First-principles data

r2SCAN+rVV10 run on Nb2NiSe4S2 (C2/m) finished: real dielectric function ε1(633 nm) = 12, optical dielectric constant (imaginary part, 633 nm) = 10
r2SCAN run on LaScP (P4/nmm) finished: real dielectric function ε1(633 nm) = 3.6, optical dielectric constant (imaginary part, 633 nm) = 11
r2SCAN run on tetragonal ZrPd6Pt2 (P42/mnm) finished: real dielectric function ε1(633 nm) = -4.0, optical dielectric constant (imaginary part, 633 nm) = 23
r2SCAN run on monoclinic Sc6SnSi2Se3 (C2/m) finished: real dielectric function ε1(633 nm) = 3.7, optical dielectric constant (imaginary part, 633 nm) = 13
r2SCAN run on rhombohedral Mg4IrZn2 (R-3m) finished: real dielectric function ε1(633 nm) = -8.3, optical dielectric constant (imaginary part, 633 nm) = 29
r2SCAN run on monoclinic Sr2Ni5Ge4 (C2/m) finished: real dielectric function ε1(633 nm) = -3.2, optical dielectric constant (imaginary part, 633 nm) = 14
r2SCAN run on monoclinic TiRh4Pt4 (Cm) finished: real dielectric function ε1(633 nm) = -17, optical dielectric constant (imaginary part, 633 nm) = 36
r2SCAN run on Ba2Zn4InGa3 (P-4m2) finished: real dielectric function ε1(633 nm) = -0.31, optical dielectric constant (imaginary part, 633 nm) = 17
r2SCAN run on Hf3Cu8 (Pnma) finished: real dielectric function ε1(633 nm) = -7.2, optical dielectric constant (imaginary part, 633 nm) = 20
r2SCAN+rVV10 run on tetragonal LaBiSe (P4/nmm) finished: real dielectric function ε1(633 nm) = 3.9, optical dielectric constant (imaginary part, 633 nm) = 4.8
r2SCAN+rVV10 run on Sr4S3 (R-3m) finished: real dielectric function ε1(633 nm) = 3.4, optical dielectric constant (imaginary part, 633 nm) = 1.4
r2SCAN run on hexagonal Gd2Zn6Ge3 (P-62m) finished: real dielectric function ε1(633 nm) = 19, optical dielectric constant (imaginary part, 633 nm) = 33
r2SCAN run on trigonal MgRh3Al2 (P-3m1) finished: real dielectric function ε1(633 nm) = -2.5, optical dielectric constant (imaginary part, 633 nm) = 18
r2SCAN run on hexagonal Sr2Ge (P63/mmc) finished: real dielectric function ε1(633 nm) = 11, optical dielectric constant (imaginary part, 633 nm) = 19
r2SCAN run on tetragonal Pt4Cu15Au (P4/mmm) finished: real dielectric function ε1(633 nm) = -12, optical dielectric constant (imaginary part, 633 nm) = 18
r2SCAN run on monoclinic KPd2P2 (C2/m) finished: real dielectric function ε1(633 nm) = 12, optical dielectric constant (imaginary part, 633 nm) = 10
r2SCAN run on tetragonal CaPdZnSn2 (I-4m2) finished: real dielectric function ε1(633 nm) = 2.2, optical dielectric constant (imaginary part, 633 nm) = 13
r2SCAN run on SrNi9P5 (P63/mmc) finished: real dielectric function ε1(633 nm) = 1.8, optical dielectric constant (imaginary part, 633 nm) = 20
r2SCAN run on hexagonal HfZr8 (P6/mmm) finished: real dielectric function ε1(633 nm) = 4.0, optical dielectric constant (imaginary part, 633 nm) = 24
r2SCAN+rVV10 run on trigonal ThReBr (P-3m1) finished: real dielectric function ε1(633 nm) = 9.7, optical dielectric constant (imaginary part, 633 nm) = 9.5
r2SCAN run on tetragonal Mg3Au12In (P4/mmm) finished: real dielectric function ε1(633 nm) = -11, optical dielectric constant (imaginary part, 633 nm) = 8.3
r2SCAN run on tetragonal Ti6MoPd (I4/mmm) finished: real dielectric function ε1(633 nm) = 0.33, optical dielectric constant (imaginary part, 633 nm) = 24
r2SCAN run on cubic Na2ZrOsO6 (Fm-3m) finished: real dielectric function ε1(633 nm) = 3.0, optical dielectric constant (imaginary part, 633 nm) = 0.25
r2SCAN run on orthorhombic Cu14AlSi (Amm2) finished: real dielectric function ε1(633 nm) = -18, optical dielectric constant (imaginary part, 633 nm) = 14
r2SCAN run on La2Cu3GaSn4 (P-4m2) finished: real dielectric function ε1(633 nm) = -1.9, optical dielectric constant (imaginary part, 633 nm) = 24
r2SCAN run on Sr5Ir2Ga5 (C2/m) finished: real dielectric function ε1(633 nm) = -4.9, optical dielectric constant (imaginary part, 633 nm) = 10
r2SCAN run on Y2NiIr (Fm-3m) finished: real dielectric function ε1(633 nm) = -3.1, optical dielectric constant (imaginary part, 633 nm) = 10
r2SCAN run on tetragonal Y2Pt9Sb (P4/mmm) finished: real dielectric function ε1(633 nm) = 14, optical dielectric constant (imaginary part, 633 nm) = 24
r2SCAN run on cubic VFeCoGe (F-43m) finished: real dielectric function ε1(633 nm) = 22, optical dielectric constant (imaginary part, 633 nm) = 50
r2SCAN run on Ca2Rh5InB2 (P4/mbm) finished: real dielectric function ε1(633 nm) = 0.31, optical dielectric constant (imaginary part, 633 nm) = 16
r2SCAN run on tetragonal YTaSn (P4/nmm) finished: real dielectric function ε1(633 nm) = 4.4, optical dielectric constant (imaginary part, 633 nm) = 19
r2SCAN+rVV10 run on Pd3TiSe4 (P-43m) finished: real dielectric function ε1(633 nm) = -3.8, optical dielectric constant (imaginary part, 633 nm) = 3.5